When a (100)-oriented surface of calcium metavanadate (CaV$_2$O$_6$) (C2/m) is calculated with r2SCAN, the surface energy is 0.64 J/m2.

We ran r2SCAN+rVV10 on ReAsS (Pmn21) and found that its K$_0$ is 173 GPa.

We ran PBEsol on SrHfTaVCo2RuSb4 (R3m) and found that its K$_0$ is 109 GPa.

When FeMoO3 (C2/m) is calculated with r2SCAN+U with independent particles and r2SCAN+U's gap, at long wavelengths, the zero-frequency birefringence at the independent-particle level is 0.180 and the index of refraction n(λ → ∞) at the independent-particle level is 2.50.

We ran r2SCAN, from the optical spectrum on Pd$_3$PtZn$_4$ (I4/mmm) and found that its intraband plasma energy ħω_p is 7.15 eV.

We ran PBEsol on MnIrP8 (P-1) and found that its mass per unit volume is 5.60 g/cm³ and its formation energy with respect to competing phases is 56 meV per atom.

We ran r2SCAN on the zincblende indium phosphide (100) surface and found that its surface energy is 0.96 J/m2. In experiments on InP (F-43m), the surface energy is 0.86 J/m² ((110) face, fracture surface energy).

When a (112)-oriented surface of (C$_2$H$_6$)(CH$_4$)(HCl)$_2$(PCl$_2$F) (P1) is calculated with r2SCAN+rVV10 (remark: may be polar), the surface energy is 0.23 J/m2.

When GeS2 (P42/nmc) is calculated with HSE06, the hole Fermi surface complexity factor (HSE06) is 14.8, the smallest eigenvalue of the HSE06 hole effective mass tensor is 0.73 m_e, the minimum vertical separation between the two highest valence bands near the VBM (HSE06) is 0.00 eV, the assured hole Fermi surface complexity factor (HSE06) is 14.8 and the assured m*$_{DOS}$,h (HSE06) is 6.57 m_e.

We ran r2SCAN on CaCu$_2$NiV$_2$O$_8$(OH)$_2$ (P2$_1$) and found that its formation energy is -1.88 eV/atom.

We ran PBEsol on V5Si2P2 (Cmce) and found that its magnetization M is 0.00 μB/atom.

We ran r2SCAN on HfTaN$_2$ (P4/mmm) and found that its shear modulus of elasticity is 149 GPa and its Young's modulus of elasticity is 386 GPa.

We ran HSE06 on Ba$_3$Ga$_3$N$_5$ (P$\bar{1}$) and found that its calculated min. direct gap is 2.47 eV, its bandgap calculated with spin–orbit coupling (SOC) is 2.36 eV, its mass per unit volume is 6.18 g/cm³ and its formation energy with respect to competing phases is 24 meV per atom. Measurements on Ba3Ga3N5 (monoclinic, C2/c) find a density of 6.004 g/cm³ (calculated from X-ray cell).

When NaCaLa6Al12Th8Si12O20 (R-3m) is calculated with r2SCAN, with independent particles, the film extinction coefficient at 365 nm is 2.22 and the real part of the film's complex refractive index at 365 nm is 3.13.

When CaSc2O4 (Pnma) is calculated with r2SCAN, the optical dielectric constant calculated with r2SCAN is 4.21.

When ordered Hg$_{0.5}$Cd$_{0.5}$Te (R3m) (temperature: 300, doping: 20) is calculated with a constant relaxation time in r2SCAN with spin-orbit coupling, the S (p-type, 10²⁰ cm⁻³, 300 K, constant τ) is 98 uV/K.

We ran HSE06 on Ge5Si3 (P63mc) and found that its calculated electronic band gap is 0.71 eV.

We ran Boltzmann equation in PET-MAD, on a structure that the potential relaxed and DFT didn't on strontium germanate (SrGeO$_3$) (Pm$\bar{3}$m) (temperature: 300) and found that its isotropic average of the lattice thermal conductivity κ$_l$ at 300 K from MLP-based BTE calculations is 11.30 W/mK, its κ$_{ph}$ at 300 K along the most thermally conductive direction, from the BTE using a machine learning potential (MLP) is 11.30 W/mK, its κ$_L$ along the lowest-κ direction at 300 K (MLIP, BTE) is 11.30 W/mK, its ratio of maximum to minimum directional lattice thermal conductivity at 300 K from the Boltzmann transport equation with a machine learning interatomic potential is 1.00, its mean lattice contribution to the thermal conductivity at 300 K with all elements monoisotopic (Boltzmann equation, machine-learnt potential) is 11.42 W/mK and its average phonon broadening relative to mode frequency at 300 K from the BTE with a machine-learning force field is 2.71 %.

We ran derived from AMSET without the carriers' screening of phonons (r2SCAN's bands fitted to HSE06's, with spin-orbit coupling), and from the phonons' Boltzmann equation (r2SCAN) on KBaBiUO$_7$ (Imma) (temperature: 300) and found that its ZT_max (n-type, T = 900 K, κ$_{ph}$ scaled from 300 K) is 0.42.

When LaCo$_{13}$ (Fm$\bar{3}$c) is calculated with a learned potential, quasi-harmonic to first order, on a structure that the potential relaxed and DFT didn't, the MLIP-predicted c-axis CTE at 300 K is 11.0 ×10⁻⁶ K⁻¹.

We ran r2SCAN+rVV10 on Cs$_5$Na$_4$Bi (P4/m) (remark: the magnetic order is undecided) and found that its maximum atomic magnetic moment μ$_{max}$ is 0.09 Bohr magnetons, its volume magnetization μ$_{0M}$ is 0.04 T and its unsigned degree of spin polarisation at E$_F$ is 56 %.

When KYMg4Se4S2 (P-3m1) is calculated with r2SCAN, the formation energy is -1.70 eV/atom.

We ran r2SCAN on Ba$_2$Nb$_3$O$_9$ (P$\bar{3}$m1) and found that its volume is 14.1 Å³ per atom.

When Nd2Co3Al9 (Cmcm) is calculated with PBEsol, harmonic, the minimum PBEsol ω$_{opt}$ at Γ (< 0 if imaginary) is 97 cm⁻¹, the GGA-PBEsol frequency of the top Gamma-point phonon excluding the LO shift is 383 cm⁻¹, the lowest cell-doubling zone-boundary phonon frequency from PBEsol (imaginary frequencies given as negative) is 66 cm⁻¹, the PBEsol minimum phonon frequency ω$_{min}$ (negative if imaginary, otherwise set to 0) is 0 cm⁻¹, the ω$_{max}$ (PBEsol phonons) is 383 cm⁻¹ and the average phonon wavenumber in GGA-PBEsol is 232 cm⁻¹.